Within DFT (PBE), the (010) surface of GaAl5P2As4 (Cm) (6.0 Å film) is found to have an electron affinity (EA) of 5.0 eV.